2H-SiC [P63mc] (started as wurtzite) was studied in SevenNet-0+D3(BJ) (machine-learned potential), where its energy relative to the R3m phase equals 5.64 meV per atom.
Within LAK, magnesium zinc oxide (Mg₃ZnO₄) [R-3m, rhombohedral] (remark: doubtful: it includes the strain energy of another functional's geometry) is found to have an energy relative to the R3m phase of -71.19 meV per atom.
bismuth antimonide [P6₃mc, hexagonal] was studied in GGA-PBEsol (remark: doubtful: it includes the strain energy of another functional's geometry), where its energy relative to the R3m phase equals 173.7 meV per atom.
Within r²SCAN, wurtzite zinc sulphide (started as wurtzite) (remark: doubtful: it includes the strain energy of another functional's geometry) is found to have an energy relative to the R3m phase of 0.70 meV per atom.
Cd₂SeTe [P3m1, trigonal] was studied in bond-order (force field), where its energy relative to the R3m phase equals 0.24 meV per atom.
Within r2SCAN+D3(BJ)-ATM, potassium niobate [R-3, rhombohedral] is found to have an energy relative to the R3m phase of 43.03 meV per atom.
Within DFT-LDA, beta-InSe [P63/mmc] (remark: doubtful: it includes the strain energy of another functional's geometry) is found to have an energy relative to the R3m phase of 2.04 meV per atom.
Within GGA-PBEsol, AgInTe2 [I-42d] is found to have an energy relative to the R3m phase of -52.43 meV per atom.
spinel magnesium gallate was studied in SevenNet-l3i5 (machine-learned potential), where its energy relative to the R3m phase equals -16.06 meV per atom.
BaTiO3 [Amm2] was studied in AM05+SOC (remark: doubtful: it includes the strain energy of another functional's geometry), where its energy relative to the R3m phase equals 0.53 meV per atom.
cubic perovskite STO was studied in rigid-ion Morse (force field), where its energy relative to the R3m phase equals 0.00 meV per atom.
lithium silver oxide (LiAgO) [I4/mmm, tetragonal] (started as I-4m2) was studied in GGA-PBE, where its energy relative to the R3m phase equals -221.7 meV per atom.
Within GGA-PBE, delafossite CuAlO2 [R-3m] is found to have an energy relative to the R3m phase of -428.4 meV per atom.
Within optB88-vdW, GeSb₂S₄ [I-4m2, tetragonal] is found to have an energy relative to the R3m phase of 81.40 meV per atom.